{"compound": "Al1 Co4 Mn3", "space_group": "Cmmm, no. 65", "system": "Cmmm order with 42% unlike pairs", "method": "PET-OMat-S (machine-learned potential)", "volume per atom [A^3/atom]": 11.5}